First-principles data

1. cubic Al8SbAs7 (space group F-43m, #216), Te at the Sb position (Te_Sb), ordered phase of the alloy: DD-RSH-CAM nearest-neighbour Te–Al distance, charge state +1 2.66 Å, Te displacement from the ideal lattice site, charge state +1 0.01 Å